Simulation summary

Compound  Symmetry  Case  Method  Remark  Result
PdSO4  C2/c  As substituting for O (site 2 of 2), 1 in 32  WC  doubtful: it includes the strain energy of another functional's geometry  energy of substitution 2.71 eV
SrAg2GeSi  I4mm  (100) surface, 4.4 Å film  rev-vdW-DF2  -  electronic DOS in a window of about ±0.2 eV centered on the Fermi energy 0.604 states/eV per atom
MgTiZn  P4/nmm, No. 129  (100) facet, t_film = 7.9 Å  DFT (LDA)  -  vacuum work function 3.74 eV
In5GaP2Sb4  Pmm2, No. 25  substitutional Sn impurity at the In site (Sn_In) (site 4 of 5), substituted fraction x = 1/10  DFT (LDA)  doubtful: it includes the strain energy of another functional's geometry  energy of substitution 0.57 eV
In2Al4N3P3  P1, No. 1  substitutional Zn impurity at the In site (Zn_In) (site 1 of 2), substituted fraction x = 1/4  hybrid DFT (HSE06)  -  electronic DOS in a window of about ±0.4 eV centered on the Fermi energy 0.087 states/eV per atom
YNi3Zn2  Cmmm, No. 65  substitutional Hf impurity at the Y site (Hf_Y), substituted fraction x = 1/6  hybrid DFT (HSE06)  -  electronic DOS in a window of about ±0.4 eV centered on the Fermi energy 0.434 states/eV per atom
Y2Ge5  Pmmn, No. 59  -  DFT-PBEsol  -  enthalpy of formation -0.61 eV atom⁻¹
ScAl3Se4Te2  C2, No. 5  -  MACE-MPA-0 (machine-learned potential)  -  V/N 25.0 Å3/atom
WMo2Ge6  Fmmm, No. 69  (100) facet, t_film = 7.0 Å  PBEsol+DMFT  -  max. long-lived d moment (PM state) 0.226 μB; instantaneous d-shell moment (maximum over sites) 1.802 μB; quasiparticle mass enhancement 1.098
HfTaSi  P4/mbm  -  DFT-PBEsol  -  elastic stiffness coefficient c33 314.5 GPa; elastic stiffness coefficient c44 152.6 GPa; maximum zone-centre vibrational frequency of the computational cell 410.4 cm⁻¹; Poisson's ratio (Hill) 0.223; longitudinal acoustic velocity (polycrystalline average) 5.238 km s⁻¹; vt (polycrystal) 3.129 km s⁻¹
Fe13Si2  C2/m  (001) surface, 14.0 Å film  HSEsol  -  calculated band-gap energy 0.00 eV
NiAu5  -  slab cut parallel to the (100) plane, ~13 Å thick ({100} of the parent tetragonal lattice)  MGGAC  -  calculated band-gap energy 0.00 eV